Task: estimate the DFT (r2SCAN) result for Zr3Al2N (P4132).
Answer: formation energy per atom -0.97 eV/atom

Task: estimate the r2SCAN+rVV10 result for Cd31Be8NbTe40 (P1).
Answer: formation energy per atom -0.47 eV/atom

Task: estimate the DFT (r2SCAN) result for Fe8Al2Si (R-3m).
Answer: formation energy per atom -0.20 eV/atom

Q: What does DFT (r2SCAN) give for ScTiN2 (C2/m) (NSP calculation)?
A: The formation energy per atom is -2.05 eV/atom.

Q: What does r2SCAN+rVV10 give for ZnBeGe2N4 (I-4)?
A: The formation energy per atom is -0.57 eV/atom.

Task: estimate the DFT (r2SCAN) result for Ag2GeTe2S (Cmc21).
Answer: formation energy per atom -0.12 eV/atom

Task: estimate the r2SCAN+rVV10 result for CuSn2Sb3 (I-4m2).
Answer: formation energy per atom 0.09 eV/atom

Q: What does r2SCAN+rVV10 give for In2BiP (I-42d)?
A: The formation energy per atom is -0.16 eV/atom.